{"formula": "BaPbCoGe₂", "sg": "I4mm, #107", "xc": "DFT-r2SCAN", "mean density of states in a window of roughly ±0.2 eV centred on E_F [states/eV per atom]": 0.527}
{"formula": "Bi₄Se₇S", "sg": "Cm, #8", "case": "under uniaxial strain of -2.4% in the [010] direction", "xc": "r2SCAN+D3(BJ)", "cell volume per atom [Å³/atom]": 27.1}
{"formula": "NaAgI6", "sg": "P-1", "case": "-0.75% biaxial strain in the (001) plane", "xc": "DFT-r2SCAN", "cell volume per atom [Å³/atom]": 44.5}
{"formula": "BaCuMnTe₃", "sg": "P2₁/m, #11", "case": "fixed BaCuMnSe₃ cell", "xc": "DFT-r2SCAN", "remark": "doubtful: the run may have ended in a false, metastable or unconverged electronic or spin state", "magnetic moment per atom [μB per atom]": 0.65}
{"formula": "V₂Co", "sg": "I4/mcm, #140", "xc": "DFT-PBEsol", "wavenumber of the lowest-lying optical phonon at the Brillouin zone centre (negative if imaginary) [1/cm]": 163.4}
{"formula": "TaSn3SSe7", "sg": "P3m1", "case": "+1% biaxial strain in the (0001) plane, other dimensions held", "xc": "rVV10", "mean density of states in a window of roughly ±0.4 eV centred on E_F [states/eV per atom]": 0.273, "E_strained − E_unstrained [meV per atom]": 2.128, "half-trace of the in-plane stress tensor (compression negative) [GPa]": 1.261}
{"formula": "HfZr₂PtSe₈", "sg": "P2/m, #10", "xc": "DFT (LDA)", "calculated minimum direct energy gap [eV]": 0.434}
{"formula": "LaNiCuSi₂", "sg": "P4/nmm, #129", "case": "under biaxial strain of +1.5% in the (001) plane, other dimensions fixed", "xc": "MS-PBEl", "mean density of states in a window of roughly ±0.2 eV centred on E_F [states/eV per atom]": 0.390}
{"formula": "36H-SiC", "case": "under biaxial strain of +1% in the (0001) plane, other dimensions fixed", "xc": "DFT-PBEsol", "wavenumber of the lowest-lying optical phonon at the Brillouin zone centre (negative if imaginary) [1/cm]": 25.80, "ε_∞ (isotropic average)": 7.233, "isotropically averaged refractive index n(λ → ∞)": 2.689, "linear birefringence (e-ray index minus o-ray index)": 0.033, "expt.": "unstrained SiC (hexagonal (moissanite), P63mc): refractive index 2.65 (single crystal); unstrained SiC (hexagonal (synthetic moissanite), P63mc): size of the birefringence 0.043 (single crystal, at 589 nm); unstrained SiC (phase not stated): electronic permittivity 6.7 (table mostly at 300 K)"}
{"formula": "Ti₃Ni₂Si₃Ge", "sg": "Cm, #8", "xc": "DFT-r2SCAN", "cell volume per atom [Å³/atom]": 13.8}
{"formula": "Cu5AuSn2", "sg": "Amm2", "case": "-0.75% biaxial strain in the (001) plane", "xc": "DFT-r2SCAN", "mean density of states in a window of roughly ±0.2 eV centred on E_F [states/eV per atom]": 0.245, "E_strained − E_unstrained [meV per atom]": 0.783, "half-trace of the in-plane stress tensor (compression negative) [GPa]": -1.090}
{"formula": "Nb₂Co₂SiGe", "sg": "P-4m2, #115", "case": "under uniaxial strain of +1.2% in the [001] direction", "xc": "DFT-PBEsol", "hole conductivity effective mass (directional harmonic mean) [mₑ]": 0.559, "E_strained − E_unstrained [meV per atom]": 1.811, "applied uniaxial stress (σ > 0 for tension) [GPa]": 3.297}
{"formula": "monoclinic benzene (C6H6)", "sg": "P21/c", "xc": "HSE06+D3", "m_e* [mₑ]": 1.44}
{"formula": "Zn3FeS4", "sg": "I-42m", "xc": "DFT-HSE06", "remark": "doubtful: it includes the strain energy of another functional's geometry", "enthalpy of formation [eV atom⁻¹]": -0.91}
{"formula": "Nb₃Ru₄Ge₄", "sg": "Immm, #71", "xc": "SevenNet-l3i5 (machine-learned potential)", "remark": "doubtful: it relaxed to a cell whose proportions differ from the given one's by over 8%", "VRH shear modulus G [GPa]": 40.62, "VRH Young's modulus [GPa]": 113.7, "VRH Poisson's ratio": 0.400, "isotropic aggregate V_P [km/s]": 5.115, "transverse sound velocity v_t of the polycrystalline aggregate [km/s]": 2.092, "Debye temperature (elastic) [K]": 280.8}
{"formula": "delafossite CuAlO₂", "sg": "R-3m, #166", "case": "under uniaxial strain of +2% in the [0001] direction", "xc": "LAK", "m_e* [mₑ]": 0.68}
{"formula": "NbW₂Al", "sg": "P4/mmm, #123", "case": "P4/mmm configuration, 67% heteroatomic pairs", "xc": "r2SCAN+SOC", "mean density of states in a window of roughly ±0.4 eV centred on E_F [states/eV per atom]": 0.644, "ΔE relative to the I4/mmm configuration [meV per atom]": -74.06}
{"formula": "Mn₂Co₃PtNi₂", "sg": "Pmm2, #25", "xc": "DFT-r2SCAN", "isotropic aggregate V_P [km/s]": 5.132, "transverse sound velocity v_t of the polycrystalline aggregate [km/s]": 2.507, "Debye temperature (elastic) [K]": 364.7}
{"formula": "Li2CuPS4", "sg": "I-42m", "xc": "PBEsol+D3(BJ)", "remark": "doubtful: it includes the strain energy of another functional's geometry", "enthalpy of formation [eV atom⁻¹]": -0.79}
{"formula": "Hf6C2B", "sg": "P-31m", "case": "P-31m order with 67% unlike pairs", "xc": "SevenNet-0 (machine-learned potential)", "cell volume per atom [Å³/atom]": 17.0}
{"formula": "Ga₂B₂P₃Sb", "sg": "R3m, #160", "case": "biaxial ε_∥ = +3%, (0001) plane", "xc": "MACE-MPA-0 (machine-learned potential)", "E_strained − E_unstrained [meV per atom]": 20.12, "half-trace of the in-plane stress tensor (compression negative) [GPa]": 5.744}
{"formula": "MnTe₂", "sg": "R-3m, #166", "xc": "DFT-HSE06", "largest atomic spin magnetic moment [μ_B]": 3.982, "expt.": "MnTe2 (cubic, Pa-3): ordered moment 5 μB (for Mn, 4.2 K)"}
{"formula": "PbS", "sg": "Amm2, #38", "case": "biaxial ε_∥ = +1.5%, (001) plane", "xc": "mBJ", "calculated bandgap energy [eV]": 1.09, "expt.": "unstrained PbS (Fm-3m): band gap 0.4 eV (298 K)"}
{"formula": "Ge₃Ga₂Se₃Te₃", "sg": "R3m, #160", "xc": "DFT-HSE06", "mean density of states in a window of roughly ±0.4 eV centred on E_F [states/eV per atom]": 0.167}
{"formula": "Np2Pt2Tl", "sg": "P4/mbm", "xc": "DFT-PBEsol", "remark": "not the ground state", "magnetic moment per atom [μB per atom]": 1.49}
{"formula": "CdZn₇O₈", "sg": "P3m1, #156", "case": "biaxial ε_∥ = -2%, (11-20) plane", "xc": "DFT-HSE06", "ε_zz (z normal to the (11-20) plane) [%]": 2.307}
{"formula": "monoclinic NbTe₂", "sg": "C2/m, #12", "case": "under uniaxial strain of +2.25% in the [010] direction", "xc": "TASK", "mean density of states in a window of roughly ±0.2 eV centred on E_F [states/eV per atom]": 0.381}
{"formula": "YAl", "sg": "Cmcm, #63", "xc": "DFT-HSE06", "remark": "doubtful: it relaxed to a cell whose proportions differ from the given one's by over 8%", "cell volume per atom [Å³/atom]": 25.0}
{"formula": "ilmenite NiTiO₃", "sg": "R-3, #148", "case": "under uniaxial strain of +1% in the [0001] direction", "xc": "DFT-HSE06", "mean strain normal to the load axis [%]": -0.228}
{"formula": "SrAgAl", "sg": "P-62m, #189", "case": "fixed SrAgIn cell", "xc": "DFT-r2SCAN", "calculated bandgap energy [eV]": 0.00}
{"formula": "TiCo5", "sg": "F-43m", "case": "+2.25% biaxial strain in the (001) plane", "xc": "DFT (LDA)", "magnetic moment per atom [μB per atom]": 0.98}
{"formula": "N3Br", "sg": "Cmc21", "case": "at 4 GPa", "xc": "DFT (LDA)", "cell volume per atom [Å³/atom]": 13.7}